Crystal  Symmetry  System  Theory  Remark  Result
polar orthorhombic (Pca21) ZrO2 with Sn on 6.25% of the cation sites  -  (001) epitaxial film, biaxial strain of +2%, alloy modelled by one Zr30Sn2O64 SQS, spatially uniform switching via a tetragonal structure  r2SCAN+rVV10  this method missed its lab check; the tetragonal structure is no minimum here, so the path may pass by others; real films switch at far lower fields  intrinsic coercive field from max. dE/dP along the path, forward switching 8.1 MV/cm; intrinsic coercive field from max. dE/dP along the path, backward switching 8.4 MV/cm
GaF3(01-12) at its fivefold site  -  ligand transfer F* + BCl3 → Cl* + BFCl2, which hands Cl to a top Ga atom (originally bonded to 5 F; already with 2 Cl in place of as many F), 2.01 nm² cell  r2SCAN+rVV10  other bonds change too  Bader charge of the reacting Ga atom in the activated complex 2.01 e; Bader charge of the reacting F atom in the activated complex -0.82 e; Bader charge of the reacting B atom in the activated complex 2.17 e; Bader charge of the reacting Cl atom in the activated complex -0.63 e
clean (10-10)-oriented GaN surface  -  Cl atom (bonded to N of the surface) of reacted Cl2 (split into Cl (on N) and Cl (on Ga)), surface coverage 1.01 nm⁻²  HSE06 ΔSCF on r2SCAN+rVV10 geometries  its lab check passed, but had no case like this; other products may be lower; less sure, as electrons probably drifted into a level that the hole pulls down  Cl 2p3/2 core ionization energy (relative to the vacuum level of the surface with no adsorbate, calibrated using one experimental peak) 205.19 eV
SiHCl2 adsorbed on Si-terminated NiSi2(111) precovered with 15.6 Ni per nm²  -  1.15 nm² cell  optB88-vdW//rev-vdW-DF2  the same calculation in rev-vdW-DF2 missed its lab check on clean surfaces  energy of formation from HCl(g), SiH4(g) and H2(g) -3.13 eV; shift in adsorption energy vs. the clean surface (positive if weaker) -0.59 eV
diffusion of the substitutional Ge–Al-vacancy pair along the Σ3 (111)[1-10] STGB of CsCl-type IrAl  -  -  GGA-PBEsol  not checked against measurements  energy of the defect at the boundary minus that of the same defect in bulk IrAl 0.50 eV
alpha-quartz SiO2  No. 154  pair made of N replacing O and Hf replacing Si, lowest-energy configuration for each charge state  HSE  depends on the cell's size; energies and stresses disagree on it; its two charges lie on unlike sites or axes; not checked against measurements  d(E_T − E_V)/dp, +2/+1 level 109 meV/GPa; pressure coefficient of the energy separation from the (+2/+1) level up to the CBM -4 meV/GPa
otherwise H-terminated diamond(001)-(2×1) surface  -  reaction F* + H* → HF(g) (recombinative desorption) at the two atoms of one dimer (C-F and C-H), periodic surface cell, 1.01 nm²  r2SCAN+rVV10  -  transition-state interatomic distance of the F–H bond made in the reaction 1.24 Å; d(C–H) at the TS (bond cleaved) 1.32 Å; d(C–F) at the TS (bond cleaved) 2.41 Å; lower bound on the TS imaginary frequency 1412 1/cm
F⁻ attack on a SiF3-NHBH2 cluster representing SiBN with Si–N bond rupture in aqueous medium  -  with 3 extra explicit water molecules and 1 M etchant, via an associative route  ωB97M-V/C-PCM//B3LYP-D4  this method missed its lab check  relative Gibbs energy of the pre-reactive complex (25 °C, separated reactants as zero) 25.5 kJ mol⁻¹; Gibbs free energy of the first intermediate (adduct) relative to the separated reactants at 25 °C -33.4 kJ mol⁻¹; G(TS2) − ΣG(isolated reactants) for the Si–O bond-forming step at 25 °C -17.3 kJ mol⁻¹; Gibbs free energy change from the separated reactants to the second intermediate, an adduct, at 25 °C -22.8 kJ mol⁻¹; Gibbs free energy of the third transition state (Si–N cleavage with 3 H transfers) relative to the separated reactants at 25 °C 44.6 kJ mol⁻¹; Gibbs free energy of the product complex relative to the separated reactants at 25 °C -80.1 kJ mol⁻¹
WSi2  No. 139  sulfur trapped by the tungsten vacancy  RPBE on rescaled r2SCAN geometries  not checked against measurements  log₁₀(N_vac/N_host) for a trapped S fraction of 0.5 at T = 100 °C -63.1; log₁₀(N_vac/N_host) for a trapped S fraction of 0.5 at T = 400 °C -35.3; log₁₀(N_vac/N_host) for a trapped S fraction of 0.5 at T = 800 °C -22.5
bilayer van der Waals heterostructure of CdCl2 on SnSe2 in the antiparallel AbC AcB configuration  -  registry given bottom first, anions in caps, strained to a shared lattice constant a  rev-vdW-DF2  not checked against measurements  VBM relative to the vacuum level above -6.082 eV; CBM energy referenced to the top-surface vacuum level -5.368 eV
amorphous GaZnO_x (Ga/Zn = 2/1)  -  Zn atom (bonded to 5 O; to 6 O without the defect; 3.42 Å from the defect) at an O vacancy (charge 0; the missing O was bonded to 3 Ga; nearest metals Ga at 1.5 Å, Ga at 1.9 Å, Ga at 2.2 Å, Ga at 3.1 Å and Zn at 3.4 Å)  LAK on r2SCAN geometries  such values missed their lab check; a learned potential made the glass; includes a lasting rearrangement of the glass  electric quadrupole interaction constant C_Q(⁶⁷Zn) 17.8 MHz
substitutional Pt on the Si site near the interface in the HfO2/SiO2/Si0.75Ge0.25(001) stack, Si0.75Ge0.25 strained to Si  -  Si0.75Ge0.25 side, 3.1 Å from interface 1, i.e. the upper (001) face of Si0.75Ge0.25 meeting SiO2  r²SCAN  one site in one model; one charge is only metastable  ε(-1/-2) − E_VBM, Si0.75Ge0.25 0.65 eV